Computed values

Crystal; Symmetry; Case; Theory; Result
Y4N2Se2S; C2/m; -; r2SCAN; "1D u_rms(Y) at 298 K 0.075 Å; 1D u_rms(N) at 298 K 0.080 Å; 1D u_rms(Se) at 298 K 0.093 Å; 1D u_rms(S) at 298 K 0.079 Å"
rhombohedral Bi3InSe6 (bismuth indium selenide); R3m, no. 160; -; r2SCAN+rVV10; "average on-site force constant of Bi 93 N/m; average on-site force constant of In 91 N/m; average on-site force constant of Se 80 N/m"
monoclinic B2 Ba2 Ni1 O6; C2/m, no. 12; T = 300 K; r2SCAN+U; "median mean free path Λ of thermal energy carriers 11 nm; median heat-carrier speed 2.5 km/s; τ_median of heat-conducting phonons 4.0 ps"
monoclinic RbSb2 (rubidium antimonide); C2/m, no. 12; T = 600 K; r2SCAN+rVV10; "median mean free path Λ of thermal energy carriers 4.2 nm; median heat-carrier speed 1.3 km/s; τ_median of heat-conducting phonons 3.0 ps"